Calculated properties

Formula, Case, Functional, Remark, ⁶⁹Ga isotropic hyperfine coupling constant [MHz], "Principal hyperfine parameter A_ii(⁶⁹Ga), smallest by absolute value [MHz]", Intermediate-magnitude ⁶⁹Ga A-tensor principal component [MHz], Largest-magnitude principal value of the ⁶⁹Ga hyperfine tensor [MHz]
amorphous Ga2O3, "Ga atom (neighbours O at 1.84, 1.85, 1.89 and 1.91 Å; nearest metal Ga at 3.01 Å; 4.41 Å from the defect) at an O vacancy with one H 2.5 Å away (charge 0; as H on metal; the missing O was bonded to 3 Ga; the metals nearest to the vacant site are Ga at 1.8 Å, Ga at 1.8 Å, Ga at 2.5 Å, Ga at 3.1 Å and Ga at 3.4 Å)", LAK on r2SCAN geometries, not checked against measurements; a learned potential made the glass; the isotropic part lacks core polarization; this form is never the stable one in HSE06, 89.0, 84.0, 85.0, 97.0